Calculated properties

## RbAg2AuS2 (space group C2/m), -0.8% biaxial strain in the (010) plane
PBEsol results
remark: without LO-TO splitting
highest Γ-point phonon frequency: 355 cm^-1

## Ti3PtN (space group Pm-3m), on the lattice of Cr3PtN
TPSS results
computed bandgap: 0.00 eV

## HfCoZn (space group Cmcm, No. 63), under uniaxial strain of -0.75% in the [100] direction
r2SCAN results
lowest optical phonon frequency at Γ (imaginary shown as negative): 122.4 cm^-1

## CaMg2Cd3 (space group P4/mmm, No. 123)
MACE-MPA-0 (machine-learned potential) results
heat of formation: -0.20 eV per atom

## HfV2SSe5 (space group P3m1, No. 156)
r2SCAN results
computed bandgap: 0.00 eV

## Tl2SeSO5 (space group P1, No. 1), with the lattice vectors of Cs2SeSO5
G0W0+BSE results
EB of the lowest-lying direct exciton: 1.472 eV
energy of the lowest optically active exciton: 4.606 eV
n at 589 nm including e–h interaction: 1.789

## RhPt5 (space group C2/m, No. 12)
PBEsol results
electronic density of states near the Fermi level (within about 0.2 eV): 1.816 states/eV per atom

## Ti3Co2Ir3 (space group P-62m, No. 189), under uniaxial strain of -3.6% in the [0001] direction
r2SCAN results
a-axis lattice constant: 6.653 Å
unit-cell parameter c: 2.803 Å
calculated density: 12.96 g/cc
average nearest-neighbor distance ⟨dNN⟩: 2.510 Å
minimum distance from Ir to its nearest neighbors: 2.601 Å
distance from Ir to its farthest first-shell neighbor: 2.803 Å